DFT results

Calculations on the electron-induced cleavage of a free MoF$_{3}$(NH$_{2}$) molecule into neutral MoF$_{3}$, the NH$_{2}$⁺ fragment ion and 2 outgoing electrons with CCSD(T)//ωB97X-D3(BJ) (remark: not checked against measurements) yield a thermochemical onset at 0 K of 14.00 eV.
With ωB97M-V//ωB97X-D3(BJ), we obtain for the gas-phase dissociative electron attachment e⁻ + Cu(OiPr) → Cu + OiPr⁻ (remark: not checked against measurements) a thermochemical onset at 0 K of 0.91 eV.